Calculated properties

Q: What does HSEsol give for Cs16IF15 (Fm-3m)?
A: The volume is 25.4 Å³ per atom.

Task: estimate the r2SCAN+rVV10 result for Al2GaTe3 (C2/m).
Answer: shear modulus 14 GPa and Young's modulus 34 GPa

Task: estimate the HSE06 hybrid DFT result for SnCd2GeP4 (I-4).
Answer: calculated least direct gap 1.47 eV and calculated band gap with spin-orbit coupling 1.46 eV

Task: estimate the r2SCAN, from the Fermi surface result for Ir8Fe (I4/mmm).
Answer: mean plasma frequency 5.35 eV

Task: estimate the optB86b-vdW result for Tl2SiS3 (P-1).
Answer: volume 26.1 Å³ per atom

Task: estimate the r2SCAN meta-GGA result for AlAg7 (P4/mmm).
Answer: density 9.55 g/cm³, energy above competing phases 24 meV/atom, cohesive energy 2.98 eV/atom and states at Fermi level 0.27 per eV per atom

Q: What does r2SCAN meta-GGA give for InLa2Te (P4/mmm)?
A: The formation energy is -1.10 eV per atom.

Task: estimate the r2SCAN meta-GGA result for Bi16Sn15WO56 (P-1).
Answer: density 8.48 g/cm³, energy above competing phases 37 meV/atom and cohesive energy 4.49 eV/atom

Q: What does r2SCAN meta-GGA give for Mn8NbHf3 (P3m1) (no spin)?
A: The bulk modulus is 232 GPa.

Q: What does r2SCAN meta-GGA give for InRu3Co (Cm)?
A: The shear modulus is 58 GPa and the Young's modulus is 158 GPa.

Q: What does r2SCAN meta-GGA give for KAg3MnC6N6 (P312)?
A: The formation energy is 0.13 eV per atom.

Q: What does r2SCAN meta-GGA give for PdNiCuO4 (P4122)?
A: The volume is 10.5 Å³ per atom.

Q: What does r2SCAN meta-GGA give for the (010) facet of Ta12Bi3YO36 (Cm)?
A: The surface energy is 0.88 J/m².

Q: What does r2SCAN+rVV10 give for GaInTe (R-3m)?
A: The formation energy is -0.16 eV per atom.

Q: What does r2SCAN meta-GGA give for ErCuGe (P63mc)?
A: The shear modulus is 64 GPa and the Young's modulus is 157 GPa.

Q: What does DD-r2SCANH with spin-orbit coupling give for Al2Zn3Te6 (R3)?
A: The excess of the least direct gap over the band gap by DD-r2SCANH is 0.11 eV.

Task: estimate the r2SCAN meta-GGA result for the (12-32) facet of HoPr3O6 (R-3).
Answer: surface energy 1.27 J/m²

Q: What does the study of a defect in HSE06 (in r2SCAN's lattice) give for Co(In) in orthorhombic silver indium sulfide?
A: The defect's acceptor level by HSE06, above the valence-band top is 0.20 eV and the defect's deepest level by HSE06, from the nearer band edge is 0.20 eV.

Q: What does r2SCAN meta-GGA give for the (010) facet of In3Cu9La2 (Pnnm)?
A: The surface energy is 1.14 J/m².

Q: What does r2SCAN+U give for V3NbO8 (P2/m)?
A: The formation energy is -2.64 eV per atom.

Q: What does r2SCAN meta-GGA give for the (11-21) surface of Zn2Ga2O5 (P63/mmc)?
A: The surface energy is 1.18 J/m².

Task: estimate the r2SCAN+U result for the (01-12) facet of Ca3WO6 (tricalcium tungstate) (R-3) (on: anion).
Answer: adsorption energy of H on an anion -0.01 eV

Q: What does r2SCAN meta-GGA give for Ca2Li3 (Fdd2)?
A: The net magnetic moment is 0.00 μB per atom.

Task: estimate the r2SCAN meta-GGA result for Au2LiNaGe2 (Pmn21).
Answer: formation energy -0.31 eV per atom

Task: estimate the the study of a defect (r2SCAN, against HSE06's band edges, with one trapped carrier's self-interaction removed) result for Li(Be) in Be2MgS3 (Cc).
Answer: dopant's formation energy in mid-gap -0.02 eV

Q: What does r2SCAN meta-GGA give for the (0001) facet of In6Ag7 (R-3m)?
A: The surface energy is 0.58 J/m².

Q: What does HSE06 hybrid DFT give for Sr4Ba3O7 (R-3m)?
A: The calculated least direct gap is 4.03 eV and the calculated band gap with spin-orbit coupling is 3.97 eV.

Task: estimate the r2SCAN meta-GGA result for Nb4W5 (I4/mmm).
Answer: formation energy -0.04 eV per atom

Task: estimate the r2SCAN meta-GGA result for Bi5PS6 (C2/m).
Answer: volume 25.7 Å³ per atom

Task: estimate the r2SCAN meta-GGA result for the (001) facet of Al4CoGd2Ge2 (I4/mmm).
Answer: work function 2.52 eV

Q: What does GGA-PBEsol give for LaW4O12 (Im-3m)?
A: The volume is 13.4 Å³ per atom.

Task: estimate the HSE06 hybrid DFT result for LaScTa2P4O24S2 (P1).
Answer: calculated band gap 4.93 eV